Simulation summary

Within DFT-PBEsol, Al2GaInP4 [P3m1] is found to have an average volume per atom of 21.5 Å³/atom.
Within HSE06+D3(BJ)-ATM, chalcopyrite AgGaS2 [I-42d] is found to have a calculated bandgap of 2.06 eV. Experimentally, it has a band gap of 2.68 eV (chalcopyrite).
An Al dopant on a Si site (next to 2 Ge, 4 Ti and 3 Zr) in TiZrSiGe [Pm] (doped with 25% aluminum) was studied in DFT-PBEsol, where its lattice constant a equals 5.227 Å, its b-axis lattice constant equals 3.738 Å, its lattice parameter c equals 13.67 Å, its mean distance between the dopant and its 9 nearest neighbours equals 2.707 Å and its ΔV/V (per-atom volumes) equals 1.376 %.
The (010) surface of Hg2ZnTe3 [Imm2] (6.9 Å film) was studied in PBE+D3, where its CBM depth below vacuum equals 3.48 eV.
Within DFT (LDA), Sb substituting for S in chalcopyrite LiInS2 [I-42d] (25% Sb) (remark: doubtful: the moment doesn't fit the electron count, so bands are partly filled on this k-mesh) is found to have a total magnetic moment per cell of 0.788 Bohr magnetons and a largest local spin magnetic moment μ_spin of 0.236 Bohr magnetons.
Within DFT-PBEsol, a neutral Rh vacancy defect (9-fold site) in Al5Rh2 [P6_3/mmc] (supercell size: 28 atoms) is found to have an avg. 1NN radial relaxation around the defect (+ outward, − inward) of -0.079 Å and a maximum displacement of a host atom from its unrelaxed position of 0.170 Å.
scheelite-type NaO4I (0 0 1) (8.8 Å thin film) was studied in DFT-r2SCAN, where its E_vac − E_VBM equals 8.71 eV.
GaCsSe3 (0 1 0) [P2_1/c] (19.2 Å thin film) was studied in PET-OMAD-S (machine-learned potential), where its specific surface energy equals 0.10 J m⁻².
The (001) surface of IrCoGeSi [P21] (9.6 Å film) was studied in DFT-PBE, where its electron work function equals 4.47 eV.
Within MACE-MPA-0 (machine-learned potential), fcc elemental lead is found to have a bulk elastic modulus of 41 GPa. Experimentally, Pb (Fm-3m) has a bulk modulus of 45.8 GPa (cast).
Al substituting for Sn (site 3 of 4) in GeSn4 [C2/m] (1 in 24) was studied in DFT-PBEsol, where its electronic density of states near the Fermi level (within about 0.4 eV) equals 0.142 states/eV per atom.
Ru2Rh [P-3m1] was studied in DFT (LDA), where its formation energy equals 0.05 eV/atom.